First-principles data

1. AlBNP (#25): PBE near-Fermi-level density of states (DOS, window half-width ≈ 0.2 eV) 0.158 states/eV per atom, average band velocity magnitude at EF 8.409 10⁵ m/s
2. PbSi3C3Sn (P3m1): WC near-Fermi-level density of states (DOS, window half-width ≈ 0.2 eV) 0.215 states/eV per atom
3. Ag3HfC (#221): PBEsol near-Fermi-level density of states (DOS, window half-width ≈ 0.2 eV) 0.934 states/eV per atom
4. ordered Ga0.5Al0.5P0.5Sb0.5 (#160): PBE near-Fermi-level density of states (DOS, window half-width ≈ 0.2 eV) 0.039 states/eV per atom
5. TiLaO2S (#123): PBE near-Fermi-level density of states (DOS, window half-width ≈ 0.2 eV) 0.397 states/eV per atom
6. NiCoPAs (#25), at p = 4 GPa: SCAN near-Fermi-level density of states (DOS, window half-width ≈ 0.2 eV) 0.548 states/eV per atom
7. MnAsTe3 (#12), lattice parameters set to MnPTe3 values: r2SCAN+rVV10 near-Fermi-level density of states (DOS, window half-width ≈ 0.2 eV) 0.322 states/eV per atom, max. atomic spin moment ms 3.330 μ_B
8. Al2Cu3Ag3 (#6), lattice parameters set to Ag3Cu3Sn2 values: WC near-Fermi-level density of states (DOS, window half-width ≈ 0.2 eV) 0.328 states/eV per atom
9. Ni3Pt3CoMn (#115): PBEsol near-Fermi-level density of states (DOS, window half-width ≈ 0.2 eV) 1.320 states/eV per atom, spin polarization near EF -48.39 %, max. atomic spin moment ms 3.060 μ_B
10. LaPd2As2 (I4/mmm): PBE near-Fermi-level density of states (DOS, window half-width ≈ 0.2 eV) 0.328 states/eV per atom
11. Zn2SrSb2 (#164), +1.5% uniaxial deformation along [11-20]: r2SCAN (remark: doubtful) near-Fermi-level density of states (DOS, window half-width ≈ 0.2 eV) 0.022 states/eV per atom
12. Pd3Ge2 (#187), lattice parameters set to Ni3Ge2 values: PBEsol near-Fermi-level density of states (DOS, window half-width ≈ 0.2 eV) 0.318 states/eV per atom
13. Nb6CN2 (#164), biaxially strained by -2% in the (0001) plane: PBE (remark: doubtful: the average over energy may be far from the value at the Fermi level itself, and can even change the other way) near-Fermi-level density of states (DOS, window half-width ≈ 0.2 eV) 0.447 states/eV per atom
14. Hg (#191), ε = +1.6% along [0001], all other strain components zero: WC (remark: doubtful) near-Fermi-level density of states (DOS, window half-width ≈ 0.2 eV) 0.184 states/eV per atom
15. ordered Zr0.5Ti0.5Si2 (#22): optB88-vdW near-Fermi-level density of states (DOS, window half-width ≈ 0.2 eV) 0.367 states/eV per atom
16. HgSb3 (#139), lattice parameters set to HgBi3 values: PBE (remark: doubtful) near-Fermi-level density of states (DOS, window half-width ≈ 0.2 eV) 0.588 states/eV per atom
17. Fe5Co2PdNi2 (P4/mmm): PBE near-Fermi-level density of states (DOS, window half-width ≈ 0.2 eV) 1.078 states/eV per atom, spin polarization near EF -73.87 %, max. atomic spin moment ms 2.908 μ_B
18. Ti2TaZrSi4 (#47): vdW-DF-cx near-Fermi-level density of states (DOS, window half-width ≈ 0.2 eV) 0.550 states/eV per atom
19. MoLa2N2O2 (#187), at p = 5 GPa: PBE near-Fermi-level density of states (DOS, window half-width ≈ 0.2 eV) 0.237 states/eV per atom, max. atomic spin moment ms 0.556 μ_B
20. ordered Si2.5Ge0.5C2 (#44): r2SCAN near-Fermi-level density of states (DOS, window half-width ≈ 0.2 eV) 0.070 states/eV per atom
21. NbVS4, sheet, uniaxial strain of +2% parallel to the shortest primitive vector, no Poisson relaxation: LDA near-Fermi-level density of states (DOS, window half-width ≈ 0.2 eV) 0.931 states/eV per atom, max. atomic spin moment ms 0.000 μ_B
22. MnTe (P63/mmc), +3.6% biaxial strain in the (0001) plane, other dimensions held: PBEsol (remark: doubtful) near-Fermi-level density of states (DOS, window half-width ≈ 0.2 eV) 0.296 states/eV per atom
23. Ga4NAs3 (#65): r2SCAN near-Fermi-level density of states (DOS, window half-width ≈ 0.2 eV) 0.419 states/eV per atom
24. Nb3HfSi3Ge (#6), +1% uniaxial deformation along [010]: PBEsol near-Fermi-level density of states (DOS, window half-width ≈ 0.2 eV) 0.555 states/eV per atom, strain energy per atom 0.872 meV/atom, uniaxial stress (tension positive) 1.642 GPa
25. PdNi4 (#71): PBEsol near-Fermi-level density of states (DOS, window half-width ≈ 0.2 eV) 1.722 states/eV per atom, spin polarization near EF -79.68 %, max. atomic spin moment ms 0.734 μ_B
26. NbGe2Sb (#160), lattice parameters set to VGe2Sb values: PBEsol near-Fermi-level density of states (DOS, window half-width ≈ 0.2 eV) 0.488 states/eV per atom, average band velocity magnitude at EF 3.842 10⁵ m/s
27. GaCoFe2 (#225): PBEsol near-Fermi-level density of states (DOS, window half-width ≈ 0.2 eV) 1.157 states/eV per atom, average band velocity magnitude at EF 2.535 10⁵ m/s, spin polarization near EF -56.60 %, max. atomic spin moment ms 2.004 μ_B
28. ordered NiGe0.25Si0.75 (#6), biaxially strained by +1.2% in the (001) plane: LDA near-Fermi-level density of states (DOS, window half-width ≈ 0.2 eV) 0.258 states/eV per atom, strain energy per atom 2.929 meV/atom, average of the two in-plane principal stresses (tension taken as positive) 3.498 GPa
29. TaBiSe4 (#187), under biaxial strain of +3% in the (0001) plane, other dimensions fixed: PBE+D3(BJ) near-Fermi-level density of states (DOS, window half-width ≈ 0.2 eV) 0.804 states/eV per atom, strain energy per atom 16.95 meV/atom, average of the two in-plane principal stresses (tension taken as positive) 3.705 GPa
30. Mn3Ta3Sb2 (#25): r2SCAN near-Fermi-level density of states (DOS, window half-width ≈ 0.2 eV) 0.877 states/eV per atom, spin polarization near EF 3.94 %, max. atomic spin moment ms 3.246 μ_B
31. B2 RuAl (#221): LDA near-Fermi-level density of states (DOS, window half-width ≈ 0.2 eV) 0.819 states/eV per atom, average band velocity magnitude at EF 5.426 10⁵ m/s
32. FeSi-type CrSi, biaxially strained by +2% in the (001) plane: PBE near-Fermi-level density of states (DOS, window half-width ≈ 0.2 eV) 1.119 states/eV per atom